r2SCAN+rVV10 gives free-standing TiO2 in the rutile structure (P42/mnm, (100) slab, thickness = 3 cation layers) (without adsorbed species) (remark: not checked against measurements; these methods wrongly put other TiO2 phases below rutile) an energy relative to the bulk rutile (P42/mnm) phase of 709.8 meV per cation.